Computed values

At the r2SCAN molecular dynamics level, the recoil ejection of SiCl from the surface of SiO<sub>2</sub> α-cristobalite (101) with 4.9 Q3 silanols per nm², subsequently modified by adding 0.6 HCl per nm² (one run with SiCl recoiling as a unit at an initial 41.5 eV along the outward normal, bound to the surface by 3 Si–O bonds, its Si starting 3.51 Å below the uppermost atom, 1.63 nm² supercell at 0 K) shows a net restoring force F acting on the recoiling SiCl at 39.09 fs of 2.70 eV/Å, a net restoring force F acting on the recoiling SiCl at 45.03 fs of 2.35 eV/Å, a net restoring force F acting on the recoiling SiCl at 52.24 fs of 1.49 eV/Å, a net restoring force F acting on the recoiling SiCl at 58.61 fs of 0.90 eV/Å, a net restoring force F acting on the recoiling SiCl at 66.24 fs of 0.51 eV/Å and a net restoring force F acting on the recoiling SiCl at 72.92 fs of 0.32 eV/Å.